Computed values

| crystal | symmetry | system | functional | remark | result |
|---|---|---|---|---|---|
| hexagonal WMoSe₂Te₂ | P-6m2, #187 | +2.4% (0001) biaxial strain | HSE06@PBE | doubtful: the step to a band edge, which was taken from another method's bands, may not hold here | calculated band gap 0.71 eV |
| In3Al5N8 | P3m1 | +1.5% shear strain between [1-100] and [0001] | GGA-PBEsol | - | mean electron effective mass 0.19 electron masses |
| monoclinic GaAl₅N₃P₃ | Cm, #8 | +1% (001) biaxial strain | PBE0@PBE | - | calculated smallest direct gap 1.774 eV |
| trigonal MgGeO₂ | P3m1, #156 | - | DFT-LDA | - | formation energy -1.99 eV per atom |
| Au3Sn | P-6m2 | - | r²SCAN | - | density of states within about 0.2 eV of the Fermi level 0.299 states/eV per atom; mean Fermi velocity 12.04 10⁵ m/s |
| orthorhombic Al₂InN₃ | Cmc2₁, #36 | +1.5% (001) biaxial strain | MACE-MPA-0 (machine-learned potential) | without LO-TO splitting | highest zone-center phonon frequency 680 cm⁻¹ |
| monoclinic YInGaN₃ | C2/m, #12 | same cell size and shape as YInAlN₃ | GGA-PBEsol | - | mean distance to the nearest neighbour 2.175 Å; mean distance from the Ga site to its 6 nearest neighbours 2.250 Å |
| Na8Cu3Mn2O10 | Cm | - | PBE+U | - | net magnetic moment 0.48 μB per atom |